Computed values

- 3C-CSi, zinc dopant on a silicon site, q = -2, n_def = 1 × 10²⁰ cm⁻³, no scattering by free carriers: HSE06 (partly with r²SCAN force constants) + T-matrix and Boltzmann transport (remark: the same calculation in r2SCAN missed its lab check on dopants that give free carriers; the defect's scattering is probably a little low) mean defect-induced phonon scattering rate at 2 THz 0.22 ns⁻¹, mean defect-induced phonon scattering rate at 3 THz 1.9 ns⁻¹, mean defect-induced phonon scattering rate at 4 THz 17 ns⁻¹, mean defect-induced phonon scattering rate at 6 THz 250 ns⁻¹, mean defect-induced phonon scattering rate at 8 THz 74 ns⁻¹, mean defect-induced phonon scattering rate at 12 THz 88 ns⁻¹
- beta-Ga2O3 (C2/m), fluorine dopant on an oxygen site, 1 × 10²⁰ defects per cm³ in charge state +1, on the three-coordinate oxygen site next to two octahedrally coordinated gallium atoms, excluding scattering by free carriers: HSE06 (partly with r²SCAN force constants) + T-matrix and Boltzmann transport (remark: the same calculation in r2SCAN missed its lab check on dopants that give free carriers; the defect's scattering is probably a little low; the longest shear waves are probably too slow) mean defect-induced phonon scattering rate at 1 THz 0.088 ns⁻¹